DFT results

Crystal, Symmetry, Method, "Volume in a learned potential, at its own relaxed structure [Å³ per atom]", "Formation energy in a learned potential, at its own relaxed structures [eV per atom]", "Energy above rivals in a learned potential, at its own relaxed structures [meV per atom]"
La2GaP3, Pnma, "the learned potential PET-MAD, at its own relaxed structure and not DFT's", 23.68, -1.317, 67